Computed values

B2 thorium monoarsenide; r²SCAN; average atomic basin volume of thorium from Bader analysis: 23.4 Å3; average atomic basin volume of arsenic from Bader analysis: 25.6 Å3
barium manganese germanide (Ba2Mn5Ge4) in C2/m; r²SCAN; density of states at the Fermi energy: 0.36 per eV per atom
LaCu2Al2 intermetallic in I4/mmm; r²SCAN; La 5d PDOS at EF (states/eV/La atom): 0.97; La 4f PDOS at EF (states/eV/La atom): 0.078; Cu 3d PDOS at EF (states/eV/Cu atom): 0.12; Al 3p PDOS at EF (states/eV/Al atom): 0.55
magnesium rhodium aluminum germanide (Mg2Rh4AlGe) in P4/mmm; r²SCAN; real permittivity ε′ at 633 nm: 0.06; imaginary part of the dielectric function at 633 nm: 19
barium zirconium fluoride (BaZr2F10) in C2/c; r²SCAN; slope of Eg versus pressure: 66.6 meV/GPa; calculated hydrostatic deformation potential of the gap (dE_g/dlnV): -2.60 eV; calculated dE_g^dir/d ln V: -2.98 eV; hydrostatic bulk modulus: 39.0 GPa
manganese indium fluoride (MnIn2F5) in Pbcn; r²SCAN+U; electric field gradient (EFG) Vzz at manganese nuclei: -0.42 ×10²¹ V/m²; Mn quadrupolar asymmetry parameter ηQ: 0.17; magnitude of the Mn quadrupole coupling constant: 3.35 MHz; highest Mn NQR frequency: 1.00 MHz; electric field gradient (EFG) Vzz at indium nuclei: -12.4 ×10²¹ V/m²; In quadrupolar asymmetry parameter ηQ: 0.44
scandium molybdenum boride (Sc2MoB6) in P6/mmm; r²SCAN; worst-axis ρ0λ: 24.5 ×10⁻¹⁶ Ω m²
YPO in Pnma; r²SCAN; E_f: -2.50 eV per atom